1. N2H4 adsorbed on Mo(321) precovered with 3.0 (CH3)3CN per nm², 1.67 nm² cell: rev-vdW-DF2 (remark: the layer has a lower arrangement that the search missed; the search may have missed a lower arrangement of the layer) shortest N-Mo distance (adsorbate N, surface Mo) 2.29 Å, length of the longest N-H bond within the adsorbed species 1.04 Å, internal N-N bond length of the adsorbate 1.46 Å